- tetragonal ordered W0.25Mo0.75 [P4/mmm, #123]: MACE-MPA-0 (machine-learned potential) E_f 0.00 eV atom⁻¹
- tetragonal AlNaSi [P4/nmm, #129], under 4 GPa pressure: DFT-PBEsol volumetric change -7.596 %
- cubic strontium chloride, under 1.5 GPa pressure: DFT-PBEsol lowest optical phonon frequency at Γ (imaginary shown as negative) 155.2 cm-1, direction-averaged lattice contribution to the thermal conductivity at 300 K 3.874 W/m-K, lattice thermal conductivity (κ_xx + κ_yy + κ_zz)/3 at 300 K with one isotope per element 3.913 W/m-K; vs experiment: SrCl2 (Fm-3m) at ambient pressure: thermal conductivity = 2.11 W/(m K) (ceramic, 300 K, hot-pressed, impure, corrected for 3 vol% TiO2 opacifier)
- rock-salt HfN [Fm-3m]: WC electronic DOS in a window of about ±0.4 eV centered on the Fermi energy 0.304 states/eV per atom